{"compound": "ZrTa3C4", "space_group": "Pmmm, no. 47", "system": "neutral vacancy on the Ta sublattice (site 2 of 2), 32-atom simulation cell, with respect to the elemental phases", "method": "SevenNet-l3i5 (machine-learned potential)", "defect formation energy [eV]": 4.88}
{"compound": "Hf2Co6B", "space_group": "P4/mmm, no. 123", "system": "neutral Co-on-Hf antisite defect, 36-atom simulation cell, with respect to the elemental phases", "method": "DFT-PBEsol", "defect formation energy [eV]": 2.65}
{"compound": "ScMn4Al8", "space_group": "I4/mmm, no. 139", "system": "neutral Al-on-Mn antisite defect, 26-atom simulation cell, with respect to the elemental phases", "method": "TM", "remark": "doubtful: it includes the strain energy of another functional's geometry", "defect formation energy [eV]": 0.38}
{"compound": "Mg3Y3IrPt2", "space_group": "P31m, no. 157", "system": "neutral Pt-on-Mg antisite defect, 27-atom simulation cell, with respect to the elemental phases", "method": "DFT-PBEsol", "defect formation energy [eV]": -0.49}
{"compound": "Mg5Ni3O8", "space_group": "R-3m, no. 166", "system": "neutral Ni-on-Mg antisite defect (site 1 of 3), 32-atom simulation cell, with respect to the elemental phases", "method": "DFT-PBEsol", "remark": "doubtful: two programs disagree under PBEsol", "defect formation energy [eV]": 4.46}
{"compound": "Ta6Nb5", "space_group": "C2/m, no. 12", "system": "neutral vacancy on the Nb sublattice (next to 3 Nb and 5 Ta), Ta-rich limit, 33-atom supercell", "method": "PET-OMAD-S (machine-learned potential)", "defect formation energy [eV]": 2.84}
{"compound": "Pt4Si", "space_group": "P4/nmm", "system": "neutral H interstitial, 40-atom cell, Si-rich", "method": "r²SCAN+rVV10", "defect formation energy [eV]": 0.37}
{"compound": "ordered Hf0.375Zr0.375Ti0.25N", "space_group": "Cm, no. 8", "system": "neutral vacancy on the N sublattice (next to 2 Hf, 2 Ti and 2 Zr), 48-atom simulation cell, with respect to the elemental phases", "method": "PET-OMAD-S (machine-learned potential)", "defect formation energy [eV]": 3.16}
{"compound": "Ba2MgPd4Sb3", "space_group": "P-4m2, no. 115", "system": "neutral B in an interstitial position, 30-atom simulation cell, with respect to the elemental phases", "method": "DFT-r2SCAN", "defect formation energy [eV]": 2.35}
{"compound": "NaSr2RuO6", "space_group": "P2_1/c, no. 14", "system": "neutral Ru-on-Na antisite defect, 40-atom simulation cell, with respect to the elemental phases", "method": "PET-OMat-S (machine-learned potential)", "defect formation energy [eV]": -0.18}
{"compound": "Nb7Mo", "space_group": "P4/mmm, no. 123", "system": "neutral vacancy on the Nb sublattice (site 3 of 4), Nb-rich limit, 32-atom supercell", "method": "DFT-PBEsol", "defect formation energy [eV]": 2.94}
{"compound": "In3Al4As5Sb2", "space_group": "Cm, no. 8", "system": "neutral Sb-on-As antisite defect (site 4 of 5), 42-atom simulation cell, with respect to the elemental phases", "method": "DFT (LDA)", "remark": "doubtful: it includes the strain energy of another functional's geometry", "defect formation energy [eV]": 0.31}
{"compound": "SiAs", "system": "neutral Si vacancy (site 2 of 3) in a sheet, 36-atom cell, As-rich", "method": "DFT-PBEsol", "defect formation energy [eV]": 1.88}
{"compound": "W3Mo5", "space_group": "P4mm", "system": "neutral H interstitial, 32-atom cell, W-rich", "method": "r²SCAN+SOC", "remark": "doubtful: it includes the strain energy of another functional's geometry", "defect formation energy [eV]": 0.67}
{"compound": "Ca2Pt3PdAl4", "space_group": "P-4m2, no. 115", "system": "neutral vacancy on the Pt sublattice (5-fold site), 30-atom simulation cell, with respect to the elemental phases", "method": "DFT-HSE06", "remark": "doubtful: it includes the strain energy of another functional's geometry", "defect formation energy [eV]": 3.41}
{"compound": "Ti2Ni2Ga", "space_group": "P4/mbm, no. 127", "system": "neutral vacancy on the Ni sublattice, 30-atom simulation cell, with respect to the elemental phases", "method": "DFT-r2SCAN", "defect formation energy [eV]": 0.99}
{"compound": "Sr3AsClBr2", "space_group": "P4/mmm, no. 123", "system": "neutral native Cl interstitial, 28-atom simulation cell, with respect to the elemental phases", "method": "DFT-r2SCAN", "defect formation energy [eV]": -1.36}
{"compound": "TaWMo2", "space_group": "P4/mmm, no. 123", "system": "neutral vacancy on the Ta sublattice, 32-atom simulation cell, with respect to the elemental phases", "method": "MACE-MPA-0 (machine-learned potential)", "defect formation energy [eV]": 4.14}
{"compound": "Hf6RhSn2", "space_group": "P-62m", "system": "neutral Sn-on-Hf antisite (13-fold site), 27-atom cell, from the pure elements", "method": "MS0", "remark": "doubtful: it includes the strain energy of another functional's geometry", "defect formation energy [eV]": 0.98}
{"compound": "RhNi3Se8", "space_group": "P-3m1", "system": "neutral Ni interstitial, 36-atom cell, from the pure elements", "method": "rVV10", "defect formation energy [eV]": 0.04}
{"compound": "Na3NbS2Se2", "space_group": "Fmm2, no. 42", "system": "neutral Se-on-Nb antisite defect, 32-atom simulation cell, with respect to the elemental phases", "method": "DFT-PBEsol", "defect formation energy [eV]": 3.90}
{"compound": "TiNb2Cu", "space_group": "P4mm, no. 99", "system": "neutral H in an interstitial position, 32-atom simulation cell, with respect to the elemental phases", "method": "DFT-r2SCAN", "defect formation energy [eV]": -0.46}
{"compound": "Ta3TiC3Si", "space_group": "Cm, no. 8", "system": "neutral H in an interstitial position, 24-atom simulation cell, with respect to the elemental phases", "method": "DFT (LDA)", "remark": "doubtful: it includes the strain energy of another functional's geometry", "defect formation energy [eV]": -0.20}
{"compound": "Y8CoIn3", "space_group": "P6_3mc, no. 186", "system": "neutral native Y interstitial, 24-atom simulation cell, with respect to the elemental phases", "method": "DFT (LDA)", "remark": "doubtful: it includes the strain energy of another functional's geometry", "defect formation energy [eV]": 2.17}